Calculated properties

gas-phase dissociative ionization e⁻ + AlMe3(C2H4) → AlMe3 + C2H4⁺ + 2 e⁻
functional: r²SCAN-D4//ωB97X-D3(BJ)
remark: not checked against measurements
thermochemical threshold energy at 0 K: 10.50 eV

dissociative electron attachment to gas-phase MoOCl(OH) yielding MoO(OH)⁻ + Cl
functional: ωB97M-V//ωB97X-D3(BJ)
remark: not checked against measurements
thermochemical threshold energy at 0 K: 3.28 eV

gas-phase reaction e + GaCl2Br → GaCl2 + Br⁺ + 2e
functional: r²SCAN-D4//ωB97X-D3(BJ)
remark: not checked against measurements
thermochemical threshold energy at 0 K: 15.35 eV

gas-phase dissociative ionization e⁻ + AlH2(nBu) → AlH(nBu) + H⁺ + 2 e⁻
functional: B2GP-PLYP-D3(BJ)//ωB97X-D3(BJ)
remark: not checked against measurements
thermochemical threshold energy at 0 K: 17.10 eV

gas-phase dissociative electron attachment e⁻ + AlH2(hmds) → AlH2⁻ + hmds, hmds: bis(trimethylsilyl)amido
functional: PBE0-D3(BJ)//ωB97X-D3(BJ)
remark: not checked against measurements
thermochemical threshold energy at 0 K: 3.58 eV

gas-phase dissociative ionization e⁻ + Pt(MeCp)Me2 → Pt(MeCp)Me⁺ + CH3 + 2 e⁻
functional: r²SCAN-D4//ωB97X-D3(BJ)
remark: not checked against measurements
thermochemical threshold energy at 0 K: 9.20 eV

reaction InCl3(AsH3)(g) + e⁻ → InCl3(g) + AsH3⁺(g) + 2e⁻
functional: CCSD(T)//ωB97X-D3(BJ)
remark: not checked against measurements
thermochemical threshold energy at 0 K: 10.26 eV

the gas-phase dissociative electron attachment e⁻ + SiMe3(NC4H8) → SiMe2(NC4H8) + CH3⁻, ligand: pyrrolidino
functional: CCSD(T)//ωB97X-D3(BJ)
remark: not checked against measurements
thermochemical threshold energy at 0 K: 3.81 eV

gas-phase electron-impact dissociative ionization e + HfHF3 → HfHF2⁺ + F + 2e
functional: B2GP-PLYP-D3(BJ)//ωB97X-D3(BJ)
remark: not checked against measurements
thermochemical threshold energy at 0 K: 14.82 eV

gas-phase dissociative electron attachment e⁻ + CuCp(N2) → Cu(N2)⁻ + Cp
functional: PBE0-D3(BJ)//ωB97X-D3(BJ)
remark: not checked against measurements
thermochemical threshold energy at 0 K: 2.20 eV

gas-phase dissociative ionization e⁻ + ZnH(NMe2) → Zn(NMe2) + H⁺ + 2 e⁻
functional: CCSD(T)//ωB97X-D3(BJ)
remark: not checked against measurements
thermochemical threshold energy at 0 K: 17.12 eV

gas-phase DEA channel NHBr + e⁻ → NBr⁻ (as loosely bound fragments) + H
functional: ωB97M-V//ωB97X-D3(BJ)
remark: not checked against measurements
thermochemical threshold energy at 0 K: 2.18 eV

gas-phase ion-pair dissociation e⁻ + WHCl → WCl⁺ + H⁻ + e⁻
functional: ωB97M-V//ωB97X-D3(BJ)
remark: not checked against measurements
thermochemical threshold energy at 0 K: 10.18 eV

gas-phase ion-pair dissociation e⁻ + PF4 → PF3⁺ + F⁻ + e⁻
functional: B2GP-PLYP-D3(BJ)//ωB97X-D3(BJ)
remark: not checked against measurements
thermochemical threshold energy at 0 K: 10.25 eV

gas-phase electron-impact dissociative ionization e + WCl4Br → WCl3Br⁺ + Cl + 2e
functional: r²SCAN-D4//ωB97X-D3(BJ)
remark: not checked against measurements
thermochemical threshold energy at 0 K: 10.78 eV

the gas-phase ion-pair formation e⁻ + Hf(NCO)2 → Hf(NCO)⁺ + NCO⁻ + e⁻
functional: B2GP-PLYP-D3(BJ)//ωB97X-D3(BJ)
remark: not checked against measurements
thermochemical threshold energy at 0 K: 8.67 eV